PbBr2, two-dimensional crystal / vdW-DF-cx / IP: 6.9 eV
wurtzite GaP [P63mc], (11-20) surface, 5.7 Å film / HSE06@PBE / IP: 6.1 eV; vs expt.: GaP (F-43m): ionisation energy = 6 eV (approximate)
In3P2As [Imm2, No. 44], (010) surface, 18.9 Å slab / DFT (LDA) / IP: 5.2 eV
Bi3SbSe3Te3 [Pm], sheet, 1 layer / PBEsol+D3(BJ) / IP: 5.3 eV